Computed values

According to optB88-vdW//rev-vdW-DF2, CH3CHOH on Ru(0001) precovered with 1.3 ethylbenzene molecules per nm² (1.59 nm² cell, PhEt: ethylbenzene) (remark: the same calculation in rev-vdW-DF2 missed its lab check on clean surfaces) has a formation energy (against CH4(g), H2O(g) and H2(g)) of 1.36 eV.

According to ωB97M-V with measured sublimation enthalpies and rev-vdW-DF2's formation energy of the solid, TaI5(g) + 13/8 Si2H6(g) → TaSi2(s) + 5/4 SiI4(g) + 39/8 H2(g) (remark: this method missed its lab check) has a reaction enthalpy at 298 K of -2.83 eV.

According to PBE0-D3(BJ)//ωB97X-D3(BJ), IrCl(CO)3 + NH3 → IrH(NH2)Cl(CO)3 (gas phase, oxidative addition) (remark: the same calculation in ωB97M-V missed its lab check on transition metals' reaction enthalpies) has a reaction enthalpy at 298 K of 63.0 kJ/mol.

According to ωB97M-V//r²SCAN+rVV10, the reaction Zn(acnac)* + Hacnac(g) → Zn(acnac)2* + H* (on O) (acnac = 4-iminopent-2-en-2-olate) at a top Zn atom (originally bonded to 3 O) on clean (10-10) facet of wurtzite-structure ZnO (1.34 nm^2 surface supercell) (remark: not checked against measurements; a state may be metastable; crowded by its periodic images) has a reaction energy of the ligand's uptake of -2.17 eV.